Calculations on orthorhombic ordered In0.25Ga0.5Al0.25As (#38) (-3% uniaxial strain along [100]) with PBEsol yield a ΔE vs. the undeformed cell of 6.968 meV/atom and a uniaxial stress (tension positive) of -3.156 GPa.

Calculations on alpha-cristobalite GeO2 (P41212) (+3% biaxial strain in the (110) plane) with BLYP yield a ΔE vs. the undeformed cell of 3.168 meV/atom and an average in-plane stress (tensile positive) of 1.214 GPa.